First-principles data

With r²SCAN+rVV10, we obtain for RuCp2 adsorbed on fluorinated monoclinic ZrO2(001), with 7.5 bridging F per nm² (not dissociated, surface concentration 0.93E14 cm-2) (remark: not checked against measurements) a binding energy to the surface (negative if bound) of -0.76 eV.
With r²SCAN+rVV10//rev-vdW-DF2, we obtain for AlCpI2 adsorbed on Al/Cu-terminated θ-CuAl2(101) (remark: the same calculation in rev-vdW-DF2 missed its lab check) a ΔE_ads (negative for stable adsorption) of -2.10 eV and a reaction energy to form it from solid aluminum and gaseous CH₄, HI and H₂ of 2.35 eV.
With RPBE-D3//r²SCAN+rVV10, we obtain for GaMe3 adsorbed on fluorinated rutile GeO2(110), with 5.6 terminal F and 5.6 bridging F per nm² (coverage 0.93 per nm², intact) (remark: not checked against measurements; the gap nearly closes, so it's sensitive to the cell and method; depends on the slab's thickness) a binding energy to the surface (negative if bound) of -0.57 eV.
Calculations on HCHO adsorbed on Ru(0001) precovered with 1.3 PhEt per nm² (1.59 nm² cell, PhEt: ethylbenzene) with r²SCAN+rVV10//rev-vdW-DF2 (remark: the same calculation in rev-vdW-DF2 missed its lab check on clean surfaces) yield a ΔE_ads (negative for stable adsorption) of -1.77 eV.
With vdW-DF2, we obtain for dimethylamine, (CH3)2NH, on the bare Re (0001) face (not dissociated, surface concentration 0.95E14 cm-2) (remark: the same calculation in r2SCAN+rVV10 missed its lab check) a binding energy to the surface (negative if bound) of -0.97 eV.
With r²SCAN+rVV10, we obtain for the MoO₂Cl₂ adsorption complex on clean Nb(110) (not dissociated, surface concentration 0.81E14 cm-2) (remark: this method missed its lab check; partly dissociated, with a bond stretched by over 18%) a binding energy to the surface (negative if bound) of -7.66 eV.
Calculations on SiI₃CH₃/Ti₅Si₃(0001) with mixed Si/Ti termination with rev-vdW-DF2 (remark: this method missed its lab check; the program warned about an electronic state; some starts fell apart, so it may be short-lived) yield a ΔE_ads (negative for stable adsorption) of -1.81 eV and a formation energy referenced to gas-phase CH₄, SiH₄, HI and H₂ of -3.77 eV.
Calculations on BF₃ adsorbed at the a-HfO₂ surface with an F density of 6.7 per nm² (not dissociated, surface concentration 0.84E14 cm-2) with rev-vdW-DF2//r²SCAN+rVV10 (remark: not checked against measurements; one small patch, and a learned potential made the glass; the surface is metastable, as it has a lower form) yield a binding energy to the surface (negative if bound) of -1.29 eV.
Calculations on NiCp(NO) adsorbed on Ni-terminated δ-Ni2Si(100) (axes b < a < c) precovered with 5.7 CH3 per nm² (simulation cell of 1.05 nm² in the surface plane) with optB88-vdW//rev-vdW-DF2 (remark: the same calculation in rev-vdW-DF2 missed its lab check on clean surfaces; the layer rearranges into a higher form than its reference, and a lower one may exist) yield a ΔE_ads (negative for stable adsorption) of -1.73 eV.
With RPBE//rev-vdW-DF2, we obtain for Si₃H₈ on IrSi(011) (axes b < a < c), Si termination, precovered with 8.9 Cl per nm² (simulation cell of 1.57 nm² in the surface plane) (remark: the same calculation in rev-vdW-DF2 missed its lab check on clean surfaces) a ΔE_ads (negative for stable adsorption) of 0.25 eV.
With optB88-vdW//rev-vdW-DF2, we obtain for RhCl₃ adsorbed on a MnP-type RhSi(011) slab (axes b < a < c), Si-terminated and precovered with 8.2 I per nm² (simulation cell of 1.58 nm² in the surface plane) (remark: the same calculation in rev-vdW-DF2 missed its lab check on clean surfaces; the layer rearranges into a higher form than its reference, and a lower one may exist) a ΔE_ads (negative for stable adsorption) of -2.68 eV.
Calculations on SiBr2I2 adsorbed on Mo/Si-terminated tetragonal MoSi2(110) with r²SCAN+rVV10//rev-vdW-DF2 (remark: the same calculation in rev-vdW-DF2 missed its lab check) yield a ΔE_ads (negative for stable adsorption) of -2.84 eV and a formation energy referenced to gas-phase HBr, SiH₄, HI and H₂ of -5.77 eV.
Calculations on O₂ on mixed terminal-Cl/bridging-OH chlorinated α-Al₂O₃(0001) at 5.1 and 5.1 per nm² respectively (not dissociated, surface concentration 0.73E14 cm-2) with r²SCAN+rVV10 (remark: not checked against measurements) yield a binding energy to the surface (negative if bound) of -0.08 eV.
With r²SCAN+rVV10//rev-vdW-DF2, we obtain for CH3 adsorbed on Ir(111) precovered with 3.1 acac per nm² (1.61 nm² cell, acac: acetylacetonate) (remark: the same calculation in rev-vdW-DF2 missed its lab check on clean surfaces; the layer rearranges into a higher form than its reference, and a lower one may exist; the layer has a lower arrangement that the search missed; the search may have missed a lower arrangement of the layer) a ΔE_ads (negative for stable adsorption) of -1.65 eV.
Calculations on NH₃ on the (100) surface of rhodium with rev-vdW-DF2 (remark: this method missed its lab check) yield a ΔE_ads (negative for stable adsorption) of -1.17 eV.
Calculations on RuCp2 adsorbed on amorphous Si3N4 with 4.3 F and 4.3 NH per nm² (not dissociated, surface concentration 0.86E14 cm-2) with rev-vdW-DF2//r²SCAN+rVV10 (remark: not checked against measurements; one small patch, and a learned potential made the glass; the surface is metastable, as it has a lower form) yield a binding energy to the surface (negative if bound) of -0.56 eV.
Calculations on CO on Cl-functionalized α-cristobalite SiO₂(101) (4.9 Cl per nm²) (not dissociated, surface concentration 0.61E14 cm-2) with ωB97M-V//r²SCAN+rVV10 (remark: not checked against measurements) yield a binding energy to the surface (negative if bound) of -0.17 eV.
With rev-vdW-DF2, we obtain for MoF₆ on N(CH₃)₂-covered, Si-terminated Mo₃Si(110) (N(CH₃)₂ coverage 3.0 nm⁻²) (simulation cell of 1.35 nm² in the surface plane) (remark: this method missed its lab check on clean surfaces; the layer rearranges into a higher form than its reference, and a lower one may exist) a ΔE_ads (negative for stable adsorption) of -1.86 eV and a change in adsorbate binding energy from the clean surface (positive = weakened, negative = strengthened) of 0.11 eV.
With HSE06-D3//r²SCAN+rVV10, we obtain for CoCp(CO)2 adsorbed on bare MgO(100) (coverage 0.71 per nm², intact) (remark: not checked against measurements) a binding energy to the surface (negative if bound) of -0.95 eV.
Calculations on CH3 adsorbed on Al-terminated RuAl(100) precovered with 1.9 tmm per nm² (1.07 nm² cell, tmm: trimethylenemethane) with rev-vdW-DF2 (remark: this method missed its lab check on clean surfaces) yield a ΔE_ads (negative for stable adsorption) of -2.40 eV and a change in adsorbate binding energy from the clean surface (positive = weakened, negative = strengthened) of -0.05 eV.
Calculations on N₂O adsorbed on the (110) face of molybdenum with an existing adlayer of 2.3 acac/nm² (1.75 nm² cell, acac: acetylacetonate) with RPBE//rev-vdW-DF2 (remark: the same calculation in rev-vdW-DF2 missed its lab check on clean surfaces; the layer rearranges into a higher form than its reference, and a lower one may exist; an adsorbed state may be short-lived; it may split as it lands; the layer has a lower arrangement that the search missed) yield a ΔE_ads (negative for stable adsorption) of -1.52 eV.
Calculations on Cl2 adsorbed on bare hexagonal La2O3(0001) (coverage 0.83 per nm², intact) with ωB97M-V//r²SCAN+rVV10 (remark: not checked against measurements; partly dissociated, with a bond stretched by over 18%) yield a binding energy to the surface (negative if bound) of -0.78 eV.
With RPBE//rev-vdW-DF2, we obtain for H₂ on Al/Co-terminated CoAl(110) at an initial Al adatom coverage of 14.3 × 10¹⁴ cm⁻² (simulation cell of 0.91 nm² in the surface plane) (remark: the same calculation in rev-vdW-DF2 missed its lab check on clean surfaces; an adsorbed state may be short-lived) a ΔE_ads (negative for stable adsorption) of 0.00 eV.
Calculations on Al(N(CH3)2)2(acac) adsorbed on Al-terminated NiAl(100) (acac: acetylacetonate) with RPBE//rev-vdW-DF2 (remark: the same calculation in rev-vdW-DF2 missed its lab check) yield a ΔE_ads (negative for stable adsorption) of -1.60 eV and an energy of formation from Al(s), CH₄(g), H₂O(g), NH₃(g) and H₂(g) of 7.27 eV.
With r²SCAN+rVV10, we obtain for HfCp(NMe2)3 adsorbed on a free monolayer of WS2 (not dissociated, surface concentration 0.72E14 cm-2) (remark: not checked against measurements) a binding energy to the surface (negative if bound) of -0.74 eV.
With HSE06-D3//r²SCAN+rVV10, we obtain for CHF₃ adsorbate on a clean GaN(10-10) substrate (not dissociated, surface concentration 1.01E14 cm-2) (remark: not checked against measurements) a binding energy to the surface (negative if bound) of -0.48 eV.
With rev-vdW-DF2//r²SCAN+rVV10, we obtain for thiophene adsorbed on Si(111), with one H on each top Si atom (not dissociated, surface concentration 0.87E14 cm-2) (remark: not checked against measurements) a binding energy to the surface (negative if bound) of -0.31 eV.
With r²SCAN+rVV10//rev-vdW-DF2, we obtain for SiCl₄ adsorbed on a silicon-terminated CoSi₂(111) slab precovered with 9.0 chlorine atoms per nm² (simulation cell of 1.12 nm² in the surface plane) (remark: the same calculation in rev-vdW-DF2 missed its lab check on clean surfaces; the surface itself rearranges; may include a further rebuilding of the surface) a ΔE_ads (negative for stable adsorption) of -0.36 eV and a change in adsorbate binding energy from the clean surface (positive = weakened, negative = strengthened) of 0.06 eV.
Calculations on HCl on PtSi(011) (axes b < a < c), Si termination, precovered with 10.1 F per nm² (simulation cell of 1.58 nm² in the surface plane) with rev-vdW-DF2 (remark: this method missed its lab check on clean surfaces; the surface itself rearranges; the layer rearranges into a lower form than its reference; an adsorbed state may be short-lived; the layer has a lower arrangement that the search missed; may include a further rebuilding of the surface) yield a ΔE_ads (negative for stable adsorption) of -0.13 eV and a change in adsorbate binding energy from the clean surface (positive = weakened, negative = strengthened) of 0.11 eV.
With r²SCAN+rVV10, we obtain for Hf(NMe2)4 adsorbed on bare anatase TiO2(001) (not dissociated, surface concentration 0.78E14 cm-2) (remark: not checked against measurements; the real surface's reconstruction is left out; the surface is metastable, as it has a lower form; at best metastable, as a reacted form is lower in r2SCAN+rVV10; a bond of the surface opens) a binding energy to the surface (negative if bound) of -4.76 eV.
Calculations on MoO₂Cl₂ adsorbed on OH-terminated amorphous Ta₂O₅ (4.7 OH nm⁻²) (not dissociated, surface concentration 0.79E14 cm-2) with HSE06-D3//r²SCAN+rVV10 (remark: not checked against measurements; distant slab atoms move, so it may depend on the cell's size; one small patch, and a learned potential made the glass; the surface is metastable, as it has a lower form) yield a binding energy to the surface (negative if bound) of -1.61 eV.
With RPBE//rev-vdW-DF2, we obtain for atomic I adsorbed on Ru/Si-terminated CsCl-type RuSi(110) precovered with 3.1 PF3 per nm² (0.97 nm² cell) (remark: the same calculation in rev-vdW-DF2 missed its lab check on clean surfaces) a ΔE_ads (negative for stable adsorption) of -1.87 eV and a change in adsorbate binding energy from the clean surface (positive = weakened, negative = strengthened) of 0.24 eV.